DFT results

Crystal, Space group, Case, Functional, Remark, Result
InGaP2, "Pmn2_1, #31", "(100) surface plane, 6.0 Å film", PBE+D3(BJ), -, ionisation energy 5.3 eV
ZrTiSeS3O2, -, freestanding sheet, PBEsol, doubtful, electron affinity χ 4.6 eV
TaNb2C3, "Immm, #71", "neutral Ta-on-Nb antisite defect (TaNb), 30-atom cell, from the pure elements", PBE, -, defect formation enthalpy ΔHf -0.1 eV
LaAgAl3, "I4mm, #107", "Sn dopant on an Al site (SnAl) (5-fold site), 1 in 27", r2SCAN, -, DOS within ~0.4 eV of EF 0.276 states/eV per atom
arsenic(III) selenide, "C2/m, #12", "neutral vacant Se site (VSe) (site 2 of 3), 30-atom cell, As-rich", PBE+D3(BJ), -, defect formation enthalpy ΔHf 1.2 eV
aluminium monoselenide, "C2/m, #12", "freestanding sheet, 4 layers", PBEsol+D3(BJ), -, orientationally averaged effective hole mass (harmonic average) 0.868 m_0
Si2GeSn, R3m, "(11-20) surface, 4.1 Å film, hydrogen-capped", PBEsol, -, surface energy referenced to the bulk and molecular H2 0.202 J m⁻²
Sr3AsCl3, "Pm-3m, #221", "neutral Cl self-interstitial (Cl_i), 28-atom cell", PBEsol, -, calculated largest Eg near the Fermi energy 1.777 eV; calculated energy gap between occupied and unoccupied states 0.000 eV
Fe2AsI, "P-6m2, #187", -, MACE-MPA-0 (machine-learned potential), -, Voigt–Reuss–Hill shear modulus 21.23 GPa; isotropic Young's modulus in the Voigt–Reuss–Hill (VRH) scheme 55.58 GPa; elastic tensor component C11 86.76 GPa; elastic tensor component C12 37.94 GPa; elastic tensor component C13 23.70 GPa; elastic tensor component C33 92.57 GPa
Pt3Se4S2, "R3, #146", "neutral vacant S site (VS) (site 2 of 2), 36-atom cell", r2SCAN+rVV10, -, DOS within ~0.4 eV of EF 0.217 states/eV per atom
NbMoWReS8, "Pmm2, #25", -, r2SCAN+D3(BJ), -, DOS within ~0.4 eV of EF 0.360 states/eV per atom; alloy formation enthalpy from the Pmm2 parent compounds NbW2ReS8 and NbMo2ReS8 -0.520 meV per atom
In2Ga2P3As, Cmm2, -, PBE, -, volume per atom 24 A^3/atom
Na2SrCdSb2, "Pmc2_1, #26", -, PBEsol, -, bulk modulus B 31 GPa
ruthenium diboride, "Pmmn, #59", -, PBEsol, -, DOS within ~0.4 eV of EF 0.238 states/eV per atom
bismuth selenide iodide, "Pnma, #62", "(010) surface plane, 4.2 Å film", LDA, -, mean nearest-neighbour distance 2.721 angstrom; slab thickness between the outermost nuclei 2.773 angstrom; shortest nearest-neighbor distance 2.632 angstrom
Ge3Sn, P-3m1, "(10-10) surface, 3.6 Å film, hydrogen-capped", PBE, -, ionisation energy 4.7 eV